First-principles data

NaYSSe (space group R3m); AM05; theoretical smallest direct gap: 2.752 eV
GeSi3 (space group P-4m2); MN15; theoretical smallest direct gap: 2.334 eV